First-principles data

[HSE06 ΔSCF on r2SCAN+rVV10 geometries] hydroxyl-covered monoclinic HfO2(001) with a bridging OH density of 7.6 × 10¹⁴ cm⁻², surface O atom (bonded to 2 Hf, and to Hf of the adsorbate; 0.5 Å below the adsorbate-free surface's top heavy atom; one of 2 alike) beside the adsorbed product of the step O-H* + (O)2HfCl2* → (O)3HfCl* + HCl (earlier: HfCl4 binds at O-H and loses Cl as HCl, then the grafted group loses Cl as HCl to another O-H), coverage 0.95 per nm² (remark: its lab check passed, but had no case like this; the product may have lower forms): O 1s BE (vs. E_vac of the adsorbate-free surface, one-point calibration to experiment) = 535.32 eV, XPS chemical shift of O 1s from the substrate component = 0.01 eV
[HSE06 ΔSCF on r2SCAN+rVV10 geometries] hydroxylated α-cristobalite SiO2(101) (single silanols, 4.9 OH/nm²), O atom (bonded to C and Al; accepting an H bond from O; one of 2 alike) of intact adsorbed Al(OEt)3, coverage 0.61 per nm² (remark: its lab check passed, but had no case like this): O 1s BE (vs. E_vac of the adsorbate-free surface, one-point calibration to experiment) = 536.74 eV, XPS chemical shift of O 1s from the substrate component = -1.21 eV